Crystal; System; Theory; Remark; Height above the adsorbate-free surface's top heavy atom [Å]
amorphous Al2O3 surface at a coverage of 7.2 F atoms per nm²; "Cl atom (in BCl2; bonded to B; Cl-B 1.75 Å) of reacted BCl3 (split into BCl2 (on O) and Cl (on Al)), areal coverage of 0.90 per square nanometer"; r2SCAN+rVV10; "one small patch, and a learned potential made the glass; the surface is metastable, as it has a lower form; other products may be lower"; 2.3
Ir(111), with a quarter layer of O in fcc hollows (2×2); "F atom (in C4F5; bonded to C; F-C 1.30 Å) of reacted hexafluorobutadiene (split into F (on Ir) and C4F5 (on Ir and O)), coverage 0.98 per nm²"; r2SCAN+rVV10; other products may be lower; 2.7
bare Ru(0001) slab; "F atom (in F3S; bonded to S; F-S 1.69 Å) of reacted SF4 (split into F3S (on Ru) and F (on Ru)), areal coverage of 0.99 per square nanometer"; r2SCAN+rVV10; other products may be lower; 3.0
bare Si(100), with buckled dimers (p(2×2)); "Cl atom (bonded to Si; Cl-Si 2.26 Å) of intact adsorbed Si2Cl6, coverage 0.85 per nm²"; r2SCAN+rVV10; at best metastable, as a reacted form is lower; 1.0